{"formula": "amorphous HfO2 surface with an OH density of 6.7 nm⁻²", "case": "reaction [C4H9S]* + Ru(tmm)(CO)3 → [C4H9S]Ru(tmm)(CO)2* + CO (Ru(tmm)(CO)3 = tricarbonyl(trimethylenemethane)ruthenium) at a full inhibitor layer of butanethiol (bound by BuSH + OH* → C4H9S* + H2O; 3.3 per nm²), 1.19 nm² slab cell, gas phase at 10 Pa", "xc": "transition-state theory on rev-vdW-DF2//r2SCAN+rVV10", "remark": "not checked against measurements; an unconfirmed saddle; one patch of a glass that a learned potential made; with estimated vibrations", "Arrhenius activation energy of the surface reaction starting from the adsorbed state at 250 °C [eV]": 1.64, "lg(k/s⁻¹) for the reaction starting from the adsorbed state, 250 °C": -2.1, "log10 kr (reverse reaction, kr in s⁻¹) at 250 °C": 6.5, "log10 of the reaction probability per impingement at T = 250 °C": -15.4}
{"formula": "clean (100) surface of TiN", "case": "reaction HfCl4 → HfCl3* + Cl* at a full inhibitor layer of ethanol (bound by EtOH → C2H5O* + ½ H2; 6.7 per nm²), 1.78 nm² slab cell, gas phase at 10 Pa", "xc": "transition-state theory on optB88-vdW//r2SCAN+rVV10", "remark": "not checked against measurements; from a constrained structure, not a true saddle; the top may be a constrained point on the way into the layer; with estimated vibrations", "Arrhenius activation energy of the surface reaction starting from the adsorbed state at 250 °C [eV]": 1.42, "lg(k/s⁻¹) for the reaction starting from the adsorbed state, 250 °C": -1.0, "log10 kr (reverse reaction, kr in s⁻¹) at 250 °C": -1.3, "log10 of the reaction probability per impingement at T = 250 °C": -14.0}